Computed values

According to DFT (r2SCAN), NbTa2S4 in Pm, #6 has a formation enthalpy of -1.20 eV atom⁻¹.
At the DFT (LDA) level, Rb2AgBr7 in I4/mmm shows a formation enthalpy of -1.16 eV atom⁻¹.
At the TM level, Mg3Be3Se5Te in P3m1 shows a formation enthalpy of -0.86 eV atom⁻¹.
At the hybrid DFT (HSE06) level, Sc2CdO4 in P-42m, #111 shows a formation enthalpy of -2.71 eV atom⁻¹.